| Compound | Space group | observed | Functional | Remark | ΔE_f [eV/atom] |
|---|---|---|---|---|---|
| rhombohedral In₄Al₃P₄Sb₃ | R3m, no. 160 | - | MACE-MPA-0 (machine-learned potential) | - | -0.2 |
| GaSb | Fm-3m | GaSb (zincblende, F-43m): formation enthalpy -43.9 kJ/mol (300 K) | WC | - | 0.0 |
| tetragonal RuCoCuAl | P4mm, no. 99 | - | rev-vdW-DF2 | doubtful: it includes the strain energy of another functional's geometry | -0.1 |
| hexagonal In₅C₃N | P6₃mc, no. 186 | - | DFT (LDA) | - | 0.8 |
| monoclinic Pb₂GeS₄ | P2₁/m, no. 11 | - | DFT (LDA) | doubtful: it includes the strain energy of another functional's geometry | -0.5 |
| monoclinic Y₂WMoSi₂C | Cm, no. 8 | - | DFT (LDA) | doubtful: it includes the strain energy of another functional's geometry | -0.6 |
| monoclinic Cu₉Zn₂ | C2/m, no. 12 | - | DFT-r2SCAN | - | -0.1 |
| orthorhombic Ru₄Pt | Immm, no. 71 | - | DFT-PBEsol | - | 0.0 |
| tetragonal Mo₃Al₂ | P4/mbm, no. 127 | - | PET-OMat-S (machine-learned potential) | - | 0.0 |
| C15H10Se2 | P-1 | - | DFT-r2SCAN | doubtful: it includes the strain energy of another functional's geometry | 0.0 |
| monoclinic Sr₄BiSbBr₂ | P2₁/m, no. 11 | - | DFT-PBEsol | - | -1.5 |
| LaNi2Si2N | P4/mmm | - | DFT-PBEsol | - | -0.5 |
| orthorhombic CdBe₃S₃Se | Pmm2, no. 25 | - | DFT-HSE06 | doubtful: it includes the strain energy of another functional's geometry | -0.9 |
| Sn5CdSe6 | C2/m | - | vdW-DF-cx | doubtful: it includes the strain energy of another functional's geometry | -0.5 |
| hexagonal VPd₃ | P6₃/mmc, no. 194 | - | DFT (LDA) | - | -0.3 |
| trigonal PdPt₆Au₂In₃ | P3m1, no. 156 | - | DFT-PBEsol | - | -0.2 |
| rhombohedral ZnLa₂MnO₆ | R3̄, no. 148 | - | optPBE-vdW | - | -2.8 |
| CaCoNiSi2 | Imma | - | DFT-HSE06 | doubtful: it includes the strain energy of another functional's geometry | -0.5 |
| orthorhombic ordered BeAg₂Si₀.₅Ge₀.₅S₄ | Amm2, no. 38 | - | DFT-r2SCAN | - | -0.5 |
| monoclinic Zr₂FeSi₂ | C2/m, no. 12 | - | AM05 | doubtful: it includes the strain energy of another functional's geometry | -1.0 |
| trigonal Ti₂CoPd₂Si₄ | P3̄m1, no. 164 | - | DFT-r2SCAN | - | -0.4 |
| trigonal NaSr₃Ta₂O₉ | P3̄m1, no. 164 | - | DFT-HSE06 | - | -2.7 |
| orthorhombic CsMg₃ZnBiAs₂ | Pmm2, no. 25 | - | DFT-HSE06 | - | -0.5 |
| Y3PtLi2 | P-3m1 | - | DFT-r2SCAN | - | -0.4 |